DFT results

PbCd7Cl12F6 [P312], (0001) surface by HSE06, as a correction to r2SCAN+rVV10 → ionization potential from the HSE06 hybrid functional 8.77 eV, electron affinity χ of the lowest-energy surface calculated with HSE06 5.77 eV